Q: What does TPSS give for cubic YbAg₂ (Fd3̄m)?
A: The electronic density of states near the Fermi level (within about 0.2 eV) is 0.648 states/eV per atom.

Task: estimate the HSE06 result for Be3ZnS3Te (Pm).
Answer: energy at which optical absorption first reaches 10 per micrometre 4.604 eV, reflectance (589 nm) 17.69 %, RI at 589 nm 2.452, imaginary refractive index (589 nm) 0.000, RI at 193 nm 3.369 and imaginary refractive index (193 nm) 1.311